DFT results

orthorhombic LiGe2N3 (space group Cmc2_1), substitutional In on the Ge site, 1 in 12 / r2SCAN meta-GGA / net spin magnetic moment per cell 1 μ_B / largest local spin magnetic moment μ_spin 0.545 μ_B
trigonal ordered GaSe0.75S0.25 (space group P3m1), substitutional P on the Se site (site 2 of 3), 1 in 12 / PBE+D3 (remark: doubtful) / net spin magnetic moment per cell 0.000 μ_B / largest local spin magnetic moment μ_spin 0.000 μ_B
B1 strontium oxide, substitutional Cl on the O site, 1 in 16 / DFT-LDA (remark: doubtful: the moment doesn't fit the electron count, so bands are partly filled on this k-mesh) / net spin magnetic moment per cell 0.760 μ_B / largest local spin magnetic moment μ_spin 0.013 μ_B
ZrO2 (space group P42/nmc), N substituting for O, 1 in 16 / r2SCAN meta-GGA / net spin magnetic moment per cell 0.999 μ_B
orthorhombic ordered Sn0.5Si0.5O2 (space group Cmmm), neutral Sn vacancy, 24-atom cell / DFT (PBEsol) (remark: doubtful: the moment doesn't fit the electron count, so bands are partly filled on this k-mesh) / net spin magnetic moment per cell 1.345 μ_B / largest local spin magnetic moment μ_spin 0.179 μ_B
tetragonal potassium pentafluoroaluminate (K2AlF5) (space group P4/mmm), substitutional Si on the Al site, 1 in 4 / PBE+D3(BJ) (remark: doubtful) / net spin magnetic moment per cell 0.000 μ_B / largest local spin magnetic moment μ_spin 0.000 μ_B
monoclinic Ba2SrTi3O9 (space group Pm), neutral Ti vacancy (site 2 of 2), 30-atom cell / DFT (PBEsol) (remark: doubtful: it relaxed to a cell whose proportions differ from the given one's by over 8%) / net spin magnetic moment per cell 4.001 μ_B / largest local spin magnetic moment μ_spin 0.369 μ_B
Suzuki phase Na6CdCl8, neutral Na interstitial, 30-atom cell / HSE06 hybrid DFT (remark: doubtful) / net spin magnetic moment per cell 0.999 μ_B
SiO2 (space group I41/amd), Ag substituting for Si, 1 in 10 / PBE+D3 / net spin magnetic moment per cell 1 μ_B / largest local spin magnetic moment μ_spin 0.367 μ_B
trigonal ordered InTe0.25Se0.5S0.25 (space group P3m1), substitutional Sb on the Se site (site 2 of 2), 1 in 8 / PBE+D3(BJ) (remark: doubtful) / net spin magnetic moment per cell 0.450 μ_B / largest local spin magnetic moment μ_spin 0.040 μ_B
monoclinic ordered Si0.5Ge2.5N4 (space group Pm), neutral N vacancy (site 3 of 8), 28-atom cell / DFT-LDA (remark: doubtful) / net spin magnetic moment per cell 0.168 μ_B / largest local spin magnetic moment μ_spin 0.052 μ_B
orthorhombic ordered Hf0.75Zr0.25O2 (space group Amm2), neutral Hf vacancy (site 1 of 2), 24-atom cell / DFT (PBEsol) / net spin magnetic moment per cell 4 μ_B
tetragonal strontium tungstate (SrWO4) (space group I4_1/amd), substitutional vanadium on the W site, 12.5% V / DFT (PBE) / net spin magnetic moment per cell 1 μ_B / largest local spin magnetic moment μ_spin 0.205 μ_B
rhombohedral ordered Ba0.5Sr0.5FI (space group R-3m), substitutional Cs on the Ba site, 1 in 4 / WC (remark: doubtful: the moment doesn't fit the electron count, so bands are partly filled on this k-mesh) / net spin magnetic moment per cell 0.555 μ_B / largest local spin magnetic moment μ_spin 0.045 μ_B
Li6O2ClBr (space group P4/mmm), neutral Li vacancy (10-fold site), 30-atom cell / AM05 / net spin magnetic moment per cell 0.940 μ_B / largest local spin magnetic moment μ_spin 0.317 μ_B
SnSi2CGe2 (space group P3m1), Bi substituting for Ge (3-fold site), under -2% of biaxial strain in the (0001) plane (on the ordered crystal's own axes), 1 in 8 / DFT-LDA (remark: doubtful) / net spin magnetic moment per cell 0.239 μ_B / largest local spin magnetic moment μ_spin 0.009 μ_B
delafossite LaCuO2 (space group R-3m), substitutional Zn on the Cu site, 1 in 8 / DFT (PBEsol) / net spin magnetic moment per cell 1 μ_B / largest local spin magnetic moment μ_spin 0.115 μ_B
xenotime-type lanthanum phosphate, substitutional N on the O site, 1 in 24 / PW91 / net spin magnetic moment per cell 1 μ_B / largest local spin magnetic moment μ_spin 0.803 μ_B
alpha-alumina (space group R-3c), substitutional Ti on the Al site, 1 in 16 / DFT (PBE) / net spin magnetic moment per cell 0.999 μ_B / largest local spin magnetic moment μ_spin 0.865 μ_B
K4Ta2Sb2O11N (space group P4mm), middle pair / DFT-LDA / net spin magnetic moment per cell 2 μ_B / largest local spin magnetic moment μ_spin 1.405 μ_B
hexagonal InGa2N3 (space group P6_3mc), substitutional C on the N site (next to 4 Ga), 5.56% C / DFT (PBEsol) (remark: doubtful) / net spin magnetic moment per cell 0.005 μ_B / largest local spin magnetic moment μ_spin 0.013 μ_B
monoclinic ordered In0.5Ga0.5P0.5As0.5 (space group Cm), neutral P interstitial, 36-atom cell / r2SCAN meta-GGA / net spin magnetic moment per cell 1 μ_B / largest local spin magnetic moment μ_spin 0.171 μ_B
tetragonal yttrium phosphate, substitutional F on the O site, 1 in 24 / r2SCAN meta-GGA / net spin magnetic moment per cell 1 μ_B / largest local spin magnetic moment μ_spin 0.124 μ_B
tetragonal dicalcium germanide (Ca2Ge) (space group I4/mmm), neutral Ca vacancy, under +1.5% of biaxial strain in the (001) plane, 24-atom cell / DFT (PBE) / net spin magnetic moment per cell 2 μ_B / largest local spin magnetic moment μ_spin 0.193 μ_B
tetragonal La2ReO5 (space group P4/n), neutral O vacancy (site 3 of 4), 32-atom cell / DFT (PBEsol) / net spin magnetic moment per cell 0.002 μ_B / largest local spin magnetic moment μ_spin 0.002 μ_B
tetragonal ordered Hf0.25Ti0.25Zr0.5O2 (space group I-42m), neutral Zr vacancy, 24-atom cell / r2SCAN meta-GGA / net spin magnetic moment per cell 4 μ_B / largest local spin magnetic moment μ_spin 0.652 μ_B
hexagonal Bi2Si3O9 (space group P6_3/m), substitutional Hf on the Bi site, 1 in 4 / RPBE (remark: doubtful) / net spin magnetic moment per cell 1 μ_B
Ga8Se5S3 (space group P3m1), Si substituting for Ga (site 5 of 8), 4.17% Si / r2SCAN+D3(BJ) (remark: doubtful) / net spin magnetic moment per cell 0.000 μ_B / largest local spin magnetic moment μ_spin 0.000 μ_B
InGaO3 (space group R3c), Zn substituting for Ga, 12.5% Zn / DFT (PBEsol) / net spin magnetic moment per cell 1 μ_B / largest local spin magnetic moment μ_spin 0.094 μ_B
monoclinic ordered Ge0.25Si0.75O2 (space group C2), substitutional Sb on the Si site (site 2 of 2), 1 in 6 / DFT (PBEsol) / net spin magnetic moment per cell 1 μ_B / largest local spin magnetic moment μ_spin 0.212 μ_B
rhombohedral WTeO6 (space group R-3), neutral W vacancy, under +1% of biaxial strain in the (0001) plane (on the ordered crystal's own axes), 32-atom cell / DFT-LDA / net spin magnetic moment per cell 6 μ_B / largest local spin magnetic moment μ_spin 0.758 μ_B
tetragonal barium peroxide (space group I4/mmm), substitutional Y on the Ba site, 1 in 8 / r2SCAN meta-GGA / net spin magnetic moment per cell 0.998 μ_B / largest local spin magnetic moment μ_spin 0.504 μ_B